Simulation summary

1. Ge2O8SiSn (Cmm2, orthorhombic): DFT (PBEsol) mass per unit volume 6.011 g/cm3, mean distance to the closest neighbouring atom 1.851 Å
2. AlInN4Y2 (P3m1, trigonal): DFT (PBEsol) mass per unit volume 5.070 g/cm3, mean distance to the closest neighbouring atom 2.084 Å, lattice constant a 3.597 Å, unit cell dimension c 10.98 Å, average Y-site bond length (4 nearest neighbors) 2.207 Å
3. HfS8TaZr2 (P2/m, monoclinic): PBE+D3(BJ) mass per unit volume 5.328 g/cm3, mean distance to the closest neighbouring atom 2.517 Å, lattice constant a 6.138 Å, cell parameter along the b axis 3.534 Å, unit cell dimension c 11.47 Å, angle β between the conventional lattice vectors a and c 90.10 deg
4. tin ditelluride (I-42d, tetragonal): DFT (PBEsol) mass per unit volume 5.764 g/cm3, mean distance to the closest neighbouring atom 2.780 Å, lattice constant a 6.021 Å, unit cell dimension c 11.88 Å, average Te-site bond length (2 nearest neighbors) 2.780 Å
5. HfZrGe2O8 (Cmm2): DFT (PBE) mass per unit volume 6.628 g/cm3, mean distance to the closest neighbouring atom 1.956 Å, lattice constant a 6.614 Å, cell parameter along the b axis 6.623 Å, unit cell dimension c 6.211 Å, average Ge-site bond length (6 nearest neighbors) 1.947 Å
6. NaLaMoO5 (P4/nmm): DFT (PBEsol) mass per unit volume 4.453 g/cm3, mean distance to the closest neighbouring atom 2.044 Å, lattice constant a 5.694 Å, unit cell dimension c 7.769 Å, average Na-site bond length (4 nearest neighbors) 2.851 Å
7. Zr3TiS8 (P-43m): DFT (PBEsol) mass per unit volume 4.096 g/cm3, mean distance to the closest neighbouring atom 2.458 Å, lattice constant a 6.165 Å, avg. 1NN shell distance (S site) 2.495 Å
8. CuO6Sn2Zn (Cm, monoclinic): DFT (PBE) mass per unit volume 5.587 g/cm3, mean distance to the closest neighbouring atom 2.000 Å, lattice constant a 11.49 Å, cell parameter along the b axis 3.266 Å, unit cell dimension c 7.951 Å, angle β between the conventional lattice vectors a and c 112.9 deg
9. Cd4SSeTe2 (Pm, monoclinic): rev-vdW-DF2 mass per unit volume 6.627 g/cm3, mean distance to the closest neighbouring atom 2.760 Å, lattice constant a 4.222 Å, cell parameter along the b axis 4.192 Å, unit cell dimension c 11.55 Å, angle β between the conventional lattice vectors a and c 90.01 deg
10. B82 InNi2: DFT (PBEsol) mass per unit volume 9.586 g/cm3, mean distance to the closest neighbouring atom 2.493 Å, lattice constant a 4.244 Å, unit cell dimension c 5.158 Å, average In-site bond length (11 nearest neighbors) 2.647 Å [measured: a = 4.179, c = 5.131 Å (ε, NiAs (B8) type, 33.3 at.% In)]
11. AlO3Ti (P6_3/mmc, hexagonal): DFT (PBEsol) mass per unit volume 3.988 g/cm3, mean distance to the closest neighbouring atom 1.945 Å, lattice constant a 3.150 Å, unit cell dimension c 11.90 Å, shortest Al–X distance (X any atom) 2.030 Å
12. MoReS3Se (P3m1, trigonal): PBE+D3(BJ) mass per unit volume 7.249 g/cm3, mean distance to the closest neighbouring atom 2.417 Å, lattice constant a 3.133 Å, unit cell dimension c 12.32 Å, average Re-site bond length (6 nearest neighbors) 2.473 Å
13. Ge2Te5V2 (P-3m1, trigonal): rVV10 mass per unit volume 6.005 g/cm3, mean distance to the closest neighbouring atom 2.868 Å, lattice constant a 4.125 Å, unit cell dimension c 16.61 Å, average V-site bond length (6 nearest neighbors) 2.840 Å
14. CuIn3 (P4/mmm, tetragonal): DFT (PBE) mass per unit volume 7.525 g/cm3, mean distance to the closest neighbouring atom 2.958 Å, lattice constant a 3.246 Å, unit cell dimension c 8.546 Å, average Cu-site bond length (12 nearest neighbors) 2.990 Å
15. O4Ru3 (Fd-3m, cubic): DFT (PBE) (remark: doubtful) mass per unit volume 7.514 g/cm3, mean distance to the closest neighbouring atom 2.043 Å, lattice constant a 8.659 Å, avg. 1NN shell distance (Ru site) 2.067 Å
16. GaH6NbZr2 (Amm2, orthorhombic), at 1.5 GPa: rVV10 mass per unit volume 5.510 g/cm3, mean distance to the closest neighbouring atom 1.999 Å, average Ga-site bond length (8 nearest neighbors) 2.373 Å